Computed values

crystal  space group  system  functional  remark  result
hexagonal InOSc$_{2}$  P6$_{3}$/mmc, #194  temperature: 300, grain: 20  Boltzmann equation in r²SCAN  -  mean ratio of phonon line width to phonon frequency at room temperature (DFT-BTE, r2SCAN) 0.74 %; fraction of the phonon thermal conductivity carried by interband tunneling at room temperature (r2SCAN BTE) 0.60 %
Y3GaTe2  C2/m  temperature: 300, grain: 20  Boltzmann equation in r²SCAN  -  mean ratio of phonon line width to phonon frequency at room temperature (DFT-BTE, r2SCAN) 0.61 %; fraction of the phonon thermal conductivity carried by interband tunneling at room temperature (r2SCAN BTE) 3.93 %
monoclinic In$_{2}$Se$_{3}$Zr  P2$_{1}$/m, #11  -  Boltzmann equation in r²SCAN+rVV10  -  mean ratio of phonon line width to phonon frequency at room temperature (DFT-BTE, r2SCAN) 9.62 %
orthorhombic ErNO$_{4}$  Aem2, #39  -  Boltzmann equation in r²SCAN+rVV10  relaxed again to an a axis 6% shorter than its try's  mean ratio of phonon line width to phonon frequency at room temperature (DFT-BTE, r2SCAN) 8.00 %
Rb2Pt(CN)4  Imma  -  Boltzmann equation in r²SCAN  -  mean ratio of phonon line width to phonon frequency at room temperature (DFT-BTE, r2SCAN) 35.70 %
CuGeAsTe  Pmn21  temperature: 300  Boltzmann equation in r²SCAN  -  mean ratio of phonon line width to phonon frequency at room temperature (DFT-BTE, r2SCAN) 0.91 %; fraction of the phonon thermal conductivity carried by interband tunneling at room temperature (r2SCAN BTE) 0.84 %
orthorhombic Hg$_{2}$O$_{4}$Pb  Pbam, #55  temperature: 300  Boltzmann equation in r²SCAN  -  mean ratio of phonon line width to phonon frequency at room temperature (DFT-BTE, r2SCAN) 5.48 %; fraction of the phonon thermal conductivity carried by interband tunneling at room temperature (r2SCAN BTE) 19.59 %
monoclinic FK$_{2}$S$_{2}$V  P2/m, #10  temperature: 300  Boltzmann equation in r²SCAN  -  mean ratio of phonon line width to phonon frequency at room temperature (DFT-BTE, r2SCAN) 7.78 %; fraction of the phonon thermal conductivity carried by interband tunneling at room temperature (r2SCAN BTE) 23.44 %
rhombohedral Ag$_{3}$Cl$_{6}$Sc  R$\bar{3}$, #148  -  Boltzmann equation in r²SCAN  -  mean ratio of phonon line width to phonon frequency at room temperature (DFT-BTE, r2SCAN) 25.70 %
orthorhombic BrClPb  Pnma, #62  -  Boltzmann equation in r²SCAN  -  mean ratio of phonon line width to phonon frequency at room temperature (DFT-BTE, r2SCAN) 17.50 %
monoclinic Ca$_{5}$MnO$_{6}$  C2/m, #12  temperature: 300  Boltzmann equation in r²SCAN  -  mean ratio of phonon line width to phonon frequency at room temperature (DFT-BTE, r2SCAN) 5.77 %
tetragonal AgHg$_{2}$InSe$_{4}$  I$\bar{4}$2m, #121  temperature: 300, grain: 20  Boltzmann equation in r²SCAN+rVV10  -  mean ratio of phonon line width to phonon frequency at room temperature (DFT-BTE, r2SCAN) 10.29 %
monoclinic Te$_{3}$Tl$_{2}$  C2/c, #15  -  Boltzmann equation in r²SCAN  -  mean ratio of phonon line width to phonon frequency at room temperature (DFT-BTE, r2SCAN) 17.70 %
monoclinic Li$_{2}$S$_{3}$Sn  C2/c, #15  -  Boltzmann equation in r²SCAN  -  mean ratio of phonon line width to phonon frequency at room temperature (DFT-BTE, r2SCAN) 11.31 %
Y2SiTe  I41/amd  temperature: 300  Boltzmann equation in r²SCAN  -  mean ratio of phonon line width to phonon frequency at room temperature (DFT-BTE, r2SCAN) 0.84 %; fraction of the phonon thermal conductivity carried by interband tunneling at room temperature (r2SCAN BTE) 1.32 %
In7GaSb8  F-43m  -  Boltzmann equation in r²SCAN+rVV10  -  mean ratio of phonon line width to phonon frequency at room temperature (DFT-BTE, r2SCAN) 0.95 %
tetragonal Ca$_{4}$O$_{5}$Zn  I4, #79  -  Boltzmann equation in r²SCAN  -  mean ratio of phonon line width to phonon frequency at room temperature (DFT-BTE, r2SCAN) 11.60 %
Ge2Te3  C2/c  temperature: 300  Boltzmann equation in r²SCAN+rVV10  -  mean ratio of phonon line width to phonon frequency at room temperature (DFT-BTE, r2SCAN) 2.11 %; fraction of the phonon thermal conductivity carried by interband tunneling at room temperature (r2SCAN BTE) 12.77 %
PN2H  P212121  -  Boltzmann equation in r²SCAN  -  mean ratio of phonon line width to phonon frequency at room temperature (DFT-BTE, r2SCAN) 37.97 %
monoclinic S$_{3}$Sn$_{2}$Tl$_{2}$  C2/c, #15  -  Boltzmann equation in r²SCAN  -  mean ratio of phonon line width to phonon frequency at room temperature (DFT-BTE, r2SCAN) 19.94 %
monoclinic O$_{4}$RuSr  P2/c, #13  -  Boltzmann equation in r²SCAN  -  mean ratio of phonon line width to phonon frequency at room temperature (DFT-BTE, r2SCAN) 8.06 %
monoclinic Mg$_{2}$Na$_{2}$O$_{13}$Si$_{5}$  C2/m, #12  temperature: 300  Boltzmann equation in r²SCAN  -  mean ratio of phonon line width to phonon frequency at room temperature (DFT-BTE, r2SCAN) 2.90 %; fraction of the phonon thermal conductivity carried by interband tunneling at room temperature (r2SCAN BTE) 39.00 %
Ag6HgBr8  Fm-3m  -  Boltzmann equation in r²SCAN  -  mean ratio of phonon line width to phonon frequency at room temperature (DFT-BTE, r2SCAN) 22.63 %
monoclinic Cl$_{4}$LiV  P2/c, #13  temperature: 300  Boltzmann equation in r²SCAN+rVV10  -  mean ratio of phonon line width to phonon frequency at room temperature (DFT-BTE, r2SCAN) 5.04 %; fraction of the phonon thermal conductivity carried by interband tunneling at room temperature (r2SCAN BTE) 9.44 %
Sr2CaBN3  P4/mmm  -  Boltzmann equation in r²SCAN  -  mean ratio of phonon line width to phonon frequency at room temperature (DFT-BTE, r2SCAN) 16.52 %
monoclinic Cu$_{2}$GeSTe$_{2}$  Cc, #9  temperature: 300, grain: 20  Boltzmann equation in r²SCAN+rVV10  -  mean ratio of phonon line width to phonon frequency at room temperature (DFT-BTE, r2SCAN) 2.24 %; fraction of the phonon thermal conductivity carried by interband tunneling at room temperature (r2SCAN BTE) 3.32 %
rhombohedral Bi$_{3}$O$_{6}$Sc  R$\bar{3}$, #148  -  Boltzmann equation in r²SCAN  -  mean ratio of phonon line width to phonon frequency at room temperature (DFT-BTE, r2SCAN) 13.24 %
Pd6Ag3Te  C2/m  temperature: 300  Boltzmann equation in r²SCAN  -  mean ratio of phonon line width to phonon frequency at room temperature (DFT-BTE, r2SCAN) 7.03 %; fraction of the phonon thermal conductivity carried by interband tunneling at room temperature (r2SCAN BTE) 33.57 %
CuMgVO₄  #63  -  Boltzmann equation in r²SCAN  -  mean ratio of phonon line width to phonon frequency at room temperature (DFT-BTE, r2SCAN) 12.71 %
monoclinic Hg$_{3}$Te$_{4}$Tl$_{2}$  C2/c, #15  -  Boltzmann equation in r²SCAN+rVV10  -  mean ratio of phonon line width to phonon frequency at room temperature (DFT-BTE, r2SCAN) 8.83 %
cubic Au$_{3}$Lu$_{3}$Sb$_{4}$  I$\bar{4}$3d, #220  -  Boltzmann equation in r²SCAN  -  mean ratio of phonon line width to phonon frequency at room temperature (DFT-BTE, r2SCAN) 1.93 %
stannite Cu$_{2}$GeTe$_{4}$Zn  -  temperature: 300  Boltzmann equation in r²SCAN  -  mean ratio of phonon line width to phonon frequency at room temperature (DFT-BTE, r2SCAN) 1.12 %; fraction of the phonon thermal conductivity carried by interband tunneling at room temperature (r2SCAN BTE) 0.91 %